hexagonal Sr-La-Zn-Ag compound SrLa2Zn3Ag3 (No. 189) by PET-OMat-S (machine-learned potential) → lowest Γ-point phonon frequency excluding acoustic modes (imaginary reported as negative) 62.09 1/cm
L10 titanium monoaluminide, +0.75% uniaxial strain along [110] by DFT-LDA → lowest Γ-point phonon frequency excluding acoustic modes (imaginary reported as negative) 270.1 1/cm
monoclinic C32H16O6 (No. 14), at 1 GPa by r²SCAN+D3(BJ) → lowest Γ-point phonon frequency excluding acoustic modes (imaginary reported as negative) 14.07 1/cm
orthorhombic ordered In0.75Ga0.25P (No. 38), +1.5% biaxial strain in the (001) plane by PET-OMat-S (machine-learned potential) → lowest Γ-point phonon frequency excluding acoustic modes (imaginary reported as negative) 52.90 1/cm
Ti3AlTe6 (R-3) by DFT (PBEsol) → lowest Γ-point phonon frequency excluding acoustic modes (imaginary reported as negative) 52.75 1/cm
orthorhombic Li-Ga-Al-In compound Li2Ga3AlIn2 (No. 71) by HSE06 hybrid DFT → lowest Γ-point phonon frequency excluding acoustic modes (imaginary reported as negative) 37.22 1/cm
trigonal yttrium zirconium carbide (Y2ZrC3) (No. 164) by MACE-MPA-0 (machine-learned potential) → lowest Γ-point phonon frequency excluding acoustic modes (imaginary reported as negative) 101.4 1/cm
cubic W-Cu compound WCu7 (No. 225) by HSE06 hybrid DFT → lowest Γ-point phonon frequency excluding acoustic modes (imaginary reported as negative) 49.82 1/cm